Computed values

| Compound | Symmetry | System | Method | Result |
|---|---|---|---|---|
| Hf2NiS4 | Cm, #8 | - | r2SCAN | highest Γ-point phonon frequency of the simulation cell 382.3 cm^-1 |
| CaLaGa4 | Imm2, #44 | - | HSE06 | computed electronic band gap 0.00 eV |
| BaCu2GeS3Se | P1, #1 | +1% biaxial strain in the (100) plane | PBEsol | atomic volume 22.4 Å^3/atom |
| Be5MgS4Te2 | P3m1, #156 | - | r2SCAN | Debye temperature from elastic constants 443.1 K |
| Rb2NaIrO6 | Fm-3m, #225 | - | SevenNet-0 (machine-learned potential) | B_0 38 GPa |
| Ba4MgTe5 | R-3m, #166 | - | PBEsol | CBM effective mass 0.36 m0 |
| SnHfSSe3 | P3m1, #156 | - | optB88-vdW | CBM effective mass 0.42 m0 |
| Zr4Ag3In | P4/mmm | - | SevenNet-0 (machine-learned potential) | C44 51.11 GPa; Hill-averaged Poisson ratio 0.390; polycrystalline longitudinal sound velocity 4.161 km/s; shear sound speed (polycrystalline) 1.766 km/s; Debye temperature from elastic constants 216.5 K |